Simulation summary

Formula; Space group; System; Method; Remark; Result
rhombohedral TlNi₂SbO₆; R3; -; r²SCAN; -; "Curie temperature 116 K; mean field temperature 177 K; Curie Weiss temperature -186 K; magnon bandwidth 47 meV"
tetragonal BZO; I4/mcm; Cl substitutional on O, site 4a at 0 0 0.25, in the growth that favours it most; r²SCAN with HSE06 band edges; further charges may be stable; formation energy with Fermi level at valence band top (charge +1) -1.57 eV
tetragonal Ti₂RuPt; P4/mmm; -; r²SCAN; -; "field gradient Vzz (Pt) -11.1 ×10²¹ V/m²; field gradient's asymmetry (Pt) 0.00"
triclinic K₂InVCl₆; P1̄; -; r²SCAN+U+rVV10 shifted to the HSE06 gap; -; "direct absorption at 589 nm 18 per μm; efficiency of an ideal solar cell 0.5 μm thick by direct absorption 23.6 %"
tetragonal Sr₂Rh₃AuBi₄; P4̄m2; -; r²SCAN+rVV10; -; "quadrupole coupling size (Au) 49.6 MHz; highest NQR line (Au) 24.8 MHz"
BaMn(CO3)2; R-3; -; r²SCAN + SOC; -; "magnetic anisotropy constant 0.020 MJ/m³; magnetic anisotropy energy 0.016 meV per magnetic atom"
hexagonal GST-225; -; holes; HSE06 + SOC; -; Seebeck coefficient at 300 K (doping 1e+21 per cm³) 33 μV/K
tetragonal tritin tetroxide; P4₂/mbc; n-type conduction; r²SCAN + SOC; -; highest power factor over relaxation time (300 K) 6.8 ×10¹⁰ W/(m K² s)